Simulation summary

When S on O's site in HfZrO4 (Pc) (polar orthorhombic phase, Hf and Zr in alternate (001) planes, charge -1, spin 1/2, on the O site with 1 Hf and 2 Zr at a mean 2.11 Å, about C1 symmetry, nucleus: O with 2 Zr at 2.01 to 2.28 Å and 1 Hf at 2.07 Å, 2.28 Å from the atom with the most spin) is calculated with r2SCAN on HSE06 geometries, the quadrupole coupling eQVzz/h of ¹⁷O is 2.09 MHz and the net spin on the atom (in its Voronoi cell) is 0.044 electrons.
When Ti replacing Hf adjacent to Zr replacing Hf in monoclinic hafnium(IV) oxide (charge +1, spin 1/2, about C1 symmetry, nucleus: O with 3 Hf at 2.03 to 2.19 Å, 2.76 Å from the atom with the most spin) is calculated with HSE06 hybrid DFT (remark: the sign means little, as η is near 1), the quadrupole coupling eQVzz/h of ¹⁷O is -1.31 MHz and the field-gradient asymmetry η is 0.95.
When Mg on Zr's site next to Y on Zr's site in monoclinic ZrO2 (P21/c) (charge 0, spin 1/2, about C1 symmetry, nucleus: O with 1 O at 1.32 Å, 1 Zr at 2.28 Å and 1 Y at 2.40 Å, 1.32 Å from the atom with the most spin) is calculated with HSE06 hybrid DFT (remark: the sign means little, as η is near 1), the quadrupole coupling eQVzz/h of ¹⁷O is -14.5 MHz and the field-gradient asymmetry η is 0.98.
We ran r2SCAN on HSE06 geometries on Mg replacing Al adjacent to a Cu interstitial in alpha-aluminum(III) oxide (charge +1, spin 1/2, about C1 symmetry, nucleus: O with 3 Al at 1.87 to 2.08 Å, 1 Cu at 1.94 Å and 1 Mg at 2.08 Å, 1.94 Å from the atom with the most spin) (remark: the sign means little, as η is near 1) and found that its quadrupole coupling eQVzz/h of ¹⁷O is -2.37 MHz.